Calculated properties

ZnHPO4·H2O (space group P1) / r²SCAN+rVV10 / volume per atom: 10.7 A^3/atom